Calculated properties

PBE predicts that GaAl$_2$PAs$_2$ (P3m1) (+2.25% biaxial strain in the (0001) plane) has a strain normal to the (0001) plane of -1.000 %.